Simulation summary

Formula & Space group & Method & Least vertical distance from the electrons' band to the next, near its edge, in HSE06, up to 5 eV [eV] \\
\hline
AgIn2AsTe2 & No. 119 & HSE & 1.48 \\